First-principles data

1. regular Si-O bond near the interface of SiO2-covered Si0.75Ge0.25(001) strained to the Si lattice constant, 0.8 Å into the amorphous SiO2 from interface 1, total charge 0, reaction: among the atoms of Si-O + HCl, a step that breaks Cl-H and forms Si-Cl and O-H: RPBE + transition-state theory with a kT/h prefactor (remark: one path at one site in one model; a more direct path may be much lower; not checked against measurements) log10 of the zero-point-energy-corrected forward reaction frequency in Hz (s⁻¹) at 125 °C -3.3, log10 of the zero-point-energy-corrected forward reaction frequency in Hz (s⁻¹) at 400 °C 3.5
2. SiO2 on a Si(001) substrate, Si dangling bond (backed by three Si, a centre of the Pb family) near the interface, 0.9 Å into the Si from interface 1, total charge -1, reaction: Si-H + H in a bond of the channel → bare Si + H2: HSE06 + transition-state theory with a kT/h prefactor (remark: one path at one site in one model; the bonds that change differ from those named; the reactants have a lower arrangement; this method missed its lab check) log10 of the zero-point-energy-corrected forward reaction frequency in Hz (s⁻¹) at 125 °C 8.9, log10 of the zero-point-energy-corrected forward reaction frequency in Hz (s⁻¹) at 400 °C 10.8
3. Ge dangling bond bonded to two O atoms and one Ge atom near the interface between GeO2 and Ge(001) in model 2, 1.1 Å into the amorphous GeO2 from interface 1, total charge 0, reaction: Ge-H + H2O → Ge-OH + H2: r2SCAN + transition-state theory with a kT/h prefactor (remark: one path at one site in one model; an end point may not be fully relaxed; not checked against measurements) log10 of the zero-point-energy-corrected forward reaction frequency in Hz (s⁻¹) at 125 °C -5.1, log10 of the zero-point-energy-corrected forward reaction frequency in Hz (s⁻¹) at 400 °C 2.5, log10 of the ZPE-corrected reverse rate constant in s⁻¹ at 125 °C -2.2, log10 of the ZPE-corrected reverse rate constant in s⁻¹ at 400 °C 4.2
4. O vacancy in the near-interface region of La-doped HfO2/SiO2 on Si(001), 1.0 Å into the amorphous HfO2 from interface 2, the first interface of SiO2 with HfO2, total charge 0, reaction: the O vacancy + H2 → 2 H on its cations: RPBE + transition-state theory with a kT/h prefactor (remark: one path at one site in one model; not checked against measurements) log10 of the zero-point-energy-corrected forward reaction frequency in Hz (s⁻¹) at 125 °C 8.0, log10 of the zero-point-energy-corrected forward reaction frequency in Hz (s⁻¹) at 400 °C 10.2, log10 of the ZPE-corrected reverse rate constant in s⁻¹ at 125 °C 1.6, log10 of the ZPE-corrected reverse rate constant in s⁻¹ at 400 °C 6.4